First-principles data

DFT-PBE gives ordered RuSi0.25Ge0.75 [R3, #146] (remark: doubtful: it includes the strain energy of another functional's geometry) a ΔHf of -0.3 eV/atom.